DFT results

## C32H36N8O2Tl2 (P-1, no. 2)
r²SCAN+rVV10 results
elastic constant (C11): 27.7 GPa
elastic constant (C12): 8.0 GPa
elastic constant (C13): 4.9 GPa
elastic constant (C22): 16.9 GPa
elastic constant (C23): 10.9 GPa
elastic constant (C33): 28.2 GPa